First-principles data

When Pd(acac)2 adsorbed on α-cristobalite SiO2(101) with 4.9 single silanols per nm² (coverage 0.61 per nm², intact) is calculated with r2SCAN+rVV10 (remark: this method missed its lab check), the adsorption energy (negative if bound) is -1.55 eV.

When substitutional F at the O site in amorphous InGaZnO₄ quenched at 3 K/ps (Fermi level at the conduction band minimum, against ½F2 and ½O2) is calculated with HSE06 (relaxed in HSE06) (remark: a learned potential made the glass; not checked against measurements; some sites trap no further electrons; some of its traps are shallow in r2SCAN, and may ionise in a larger cell), the standard deviation over sites of the formation energy (charge -1) is 0.58 eV.